When monoclinic MgMo2O7 in No. 4 is calculated with r²SCAN, the ρ is 3.17 g cm⁻³, the decomposition energy ΔE_d (compound minus competing phases) is 41 meV atom⁻¹ and the cohesive energy (E_coh) is 5.57 eV atom⁻¹.
We ran r²SCAN on SrC6F in P63/mmc and found that its ρ is 3.44 g cm⁻³, its decomposition energy ΔE_d (compound minus competing phases) is 22 meV atom⁻¹, its cohesive energy (E_coh) is 6.85 eV atom⁻¹ and its Fermi-level density of states is 0.17 per eV per atom.
We ran r²SCAN on LuHfN2 in P4/mmm (no spin) and found that its ρ is 12.92 g cm⁻³, its cohesive energy (E_coh) is 7.06 eV atom⁻¹ and its Fermi-level density of states is 0.188 per eV per atom.
When tetragonal Co4MnTiZn2 in No. 123 is calculated with PBEsol, the ρ is 8.59 g cm⁻³ and the Fermi-level density of states is 0.66 per eV per atom.
We ran r²SCAN on orthorhombic Cs7ORb2Te in No. 63 and found that its ρ is 2.36 g cm⁻³, its decomposition energy ΔE_d (compound minus competing phases) is 75 meV atom⁻¹, its cohesive energy (E_coh) is 1.64 eV atom⁻¹ and its Fermi-level density of states is 0.47 per eV per atom.
We ran r²SCAN+rVV10 on hexagonal SbZn in No. 194 and found that its ρ is 5.63 g cm⁻³, its decomposition energy ΔE_d (compound minus competing phases) is 109 meV atom⁻¹, its cohesive energy (E_coh) is 2.19 eV atom⁻¹ and its Fermi-level density of states is 0.22 per eV per atom. As measured, SbZn (orthorhombic, Pbca) has a density of 6.384 g/cm³ (specific gravity).
We ran r²SCAN on trigonal C2Cl2Zr3 in No. 156 and found that its ρ is 5.08 g cm⁻³, its decomposition energy ΔE_d (compound minus competing phases) is 25 meV atom⁻¹, its cohesive energy (E_coh) is 6.49 eV atom⁻¹ and its Fermi-level density of states is 0.18 per eV per atom.
When tetragonal HfPRu in No. 129 is calculated with r²SCAN, the ρ is 11.19 g cm⁻³, the decomposition energy ΔE_d (compound minus competing phases) is 172 meV atom⁻¹, the cohesive energy (E_coh) is 6.37 eV atom⁻¹ and the Fermi-level density of states is 0.62 per eV per atom.
When cubic Ca3OSb in No. 221 is calculated with r²SCAN, the ρ is 3.92 g cm⁻³, the decomposition energy ΔE_d (compound minus competing phases) is 145 meV atom⁻¹, the cohesive energy (E_coh) is 4.13 eV atom⁻¹ and the Fermi-level density of states is 0.51 per eV per atom.
We ran r²SCAN on tetragonal Os2SiY5 in No. 140 and found that its ρ is 7.18 g cm⁻³, its decomposition energy ΔE_d (compound minus competing phases) is 57 meV atom⁻¹, its cohesive energy (E_coh) is 5.57 eV atom⁻¹ and its Fermi-level density of states is 0.68 per eV per atom.
We ran r²SCAN on cubic AsBBe12O24Si8 in No. 215 and found that its ρ is 3.05 g cm⁻³ and its cohesive energy (E_coh) is 6.19 eV atom⁻¹.
When rhombohedral Ag3Au3Ge4P12Si6 in No. 160 is calculated with r²SCAN, the ρ is 5.48 g cm⁻³, the decomposition energy ΔE_d (compound minus competing phases) is 13 meV atom⁻¹ and the cohesive energy (E_coh) is 3.84 eV atom⁻¹.